Computed values

Mg₂CdPbF₈ (I4/mmm) | LDA | reciprocal of the direction-averaged inverse hole effective mass: 2.485 m_e
ZrSn₂S₆ (C2/m), two-dimensional crystal, N = 2 layers | r²SCAN+D3(BJ) | reciprocal of the direction-averaged inverse hole effective mass: 0.449 m_e
La2Sc8AlInN12 (C2/m) | PBEsol | reciprocal of the direction-averaged inverse hole effective mass: 0.490 m_e
MnSb₂F₁₂ (P1̄), two-dimensional crystal, N = 2 layers | r²SCAN+rVV10 (remark: doubtful) | reciprocal of the direction-averaged inverse hole effective mass: 4.145 m_e
HfZrS₂Se₂ (P2/m), two-dimensional crystal, N = 2 layers | LDA | reciprocal of the direction-averaged inverse hole effective mass: 0.179 m_e
InGaSc₂O₆ (Cm) | PBEsol | reciprocal of the direction-averaged inverse hole effective mass: 2.277 m_e
SrCaTiSnO₆ (Pmmm) | r²SCAN (remark: doubtful) | reciprocal of the direction-averaged inverse hole effective mass: 1.143 m_e
Ti₂Pt₂GeSi (R3m) | PW91 | reciprocal of the direction-averaged inverse hole effective mass: 0.697 m_e